r2SCAN+rVV10 predicts that a C atom (in C12H34N4Zr; bonded to 3 H and C; C-C 1.52 Å) of reacted Zr(NEtMe)4 (turned into C12H34N4Zr (with H2 from the slab, on O)) on α-cristobalite SiO2(101) surface with 4.9 single silanol groups per nm² (adsorbate coverage of 0.61 per nm²) (remark: other products may be lower) has a d(C–H) of 1.09 Å and a vertical offset Δz from the highest non-H atom of the pre-adsorption surface of 2.9 Å.
r2SCAN+rVV10 predicts that a C atom (bonded to 3 H and C) of intact adsorbed BuSH on adsorbate-free Mo(110) (adsorbate coverage of 0.89 per nm²) (remark: at best metastable, as a reacted form is lower) has a d(C–H) of 1.09 Å, a d(C–C) of 1.52 Å and a vertical offset Δz from the highest non-H atom of the pre-adsorption surface of 4.3 Å.
r2SCAN+rVV10 predicts that a C atom (in C11H21O2; bonded to H, O and 2 C) of reacted 2,2,6,6-tetramethyl-3,5-heptanedione (enol) (turned into C11H21O2 (with H from the slab, on Si)) on H/Si(100)-(2×1) (1 ML, one H per dimer atom) (adsorbate coverage of 0.42 per nm²) (remark: other products may be lower) has a d(C–H) of 1.10 Å, a d(C–O) of 1.45 Å, a shortest C–C bond of 1.50 Å, a largest bonded C–C distance of 1.55 Å and a vertical offset Δz from the highest non-H atom of the pre-adsorption surface of 2.6 Å.
r2SCAN+rVV10 predicts that a C atom (in C2H5; bonded to 2 H and C, and to 3 Ru of the surface; one of 2 alike) of the adsorbed product of the step ZnEt* → Zn* + Et* (earlier: ZnEt2 dissociates at its bond to Et) on bare Ru(0001) (coverage 0.99 per nm²) (remark: the product may have lower forms) has a d(C–H) of 1.15 Å, a d(C–C) of 1.54 Å, a smallest r(C–Ru) to a substrate atom of 2.17 Å, a longest C–Ru bond length to the surface of 2.38 Å and a vertical offset Δz from the highest non-H atom of the pre-adsorption surface of 1.8 Å.
RPBE at r2SCAN's lattice predicts that the C–H complex (C_O–H_i) in sapphire (aluminium oxide) (defect charge -1, C1 point symmetry) has a length of the defect's C-H bond of 1.087 Å.
r2SCAN+rVV10 gives a C atom (bonded to H and 2 C, and to Si and Co of the surface) of intact adsorbed MgCp2 on clean CoSi2(111) with the surface stacking sequence Si/Co/Si (adsorbate coverage of 0.91 per nm²) (remark: partly dissociated, with a bond stretched by over 18%) a d(C–H) of 1.18 Å, a d(C–C) of 1.47 Å, an adsorbate–surface C–Si bond length of 2.08 Å, an adsorbate–surface C–Co bond length of 2.20 Å and a vertical offset Δz from the highest non-H atom of the pre-adsorption surface of 1.6 Å.